Simulation summary

compound  symmetry  case  functional  remark  result
Ru₅V₃  Pbam  Hf_V defect (8-fold site), 1 in 12  r2SCAN meta-GGA  -  electronic DOS in a window of about ±0.4 eV centered on the Fermi energy 0.550 states/eV per atom
Pt₃Se₄Te₂  -  Bi_Pt defect (next to 3 Se and 3 Te) in a sheet, 1 in 9  TM  doubtful  EA 4.71 eV
In3O4  I41/amd  -  DFT (PBEsol)  -  electronic DOS in a window of about ±0.4 eV centered on the Fermi energy 0.192 states/eV per atom
Ga₄Pt₄La₃  C2/m  Au_Pt defect (6-fold site), 1 in 12  optB88-vdW  doubtful: it includes the strain energy of another functional's geometry  substitution energy 0.91 eV
W₃BaSe₃  P6₃/m  -  r2SCAN meta-GGA  -  mass density 9.599 g cm⁻³; mean nearest-neighbor separation 2.782 Å; lattice parameter a 9.084 Å; lattice constant c 4.482 Å; mean separation ⟨d⟩ between tungsten and its 10 closest neighbors 2.712 Å
majindeite (Mo₃Mg₂O₈)  -  In_Mo defect, 1 in 6  DFT (PBEsol)  -  electronic DOS in a window of about ±0.4 eV centered on the Fermi energy 0.168 states/eV per atom
Ga₄BAs₃Sb₂(112̄0)  R3m  6.0 Å film  HISS  doubtful: it includes the strain energy of another functional's geometry  surface energy per unit area 0.75 J m-2
stannite SnCdCu₂Se₄  I4̄2m  Sc_Cu defect, 1 in 10  rev-vdW-DF2  doubtful: it includes the strain energy of another functional's geometry  substitution energy -1.98 eV
Ir₂Mg₂Si(100)  P4/mbm  12.2 Å film  HSE06 hybrid DFT  -  electronic DOS in a window of about ±0.2 eV centered on the Fermi energy 0.306 states/eV per atom
Ni₃Rh₃Nb₂  Pmmm  -  r²SCAN+rVV10  -  electronic DOS in a window of about ±0.4 eV centered on the Fermi energy 0.596 states/eV per atom
MgZn6Ga2  Immm  (010) surface, 7.4 Å film  r²SCAN+D3(BJ)  -  work function 4.32 eV
BaAl2Se2Te2  Cccm  -  r²SCAN+D3(BJ)  -  calculated largest energy gap near the Fermi level 2.519 eV; calculated occupied-unoccupied gap 2.519 eV
NbAsTe  C2/m  -  r2SCAN meta-GGA  -  lattice parameter a 6.494 Å; cell length b 13.02 Å; lattice constant c 3.674 Å; mass density 7.659 g cm⁻³; mean nearest-neighbor separation 2.763 Å; mean separation ⟨d⟩ between niobium and its 9 closest neighbors 2.840 Å
Zn₂GeSiAs₄  I4̄  -  HSE06 hybrid DFT  -  effective mass of electrons 0.18 m_e
Sr4MgZnSb4  Cm  -  HSE06 hybrid DFT  -  V/N 33.3 Å³ per atom
VNi2Ga  I4/mmm  (100) surface, 7.8 Å film  DFT-LDA  -  calculated band gap E_g 0.00 eV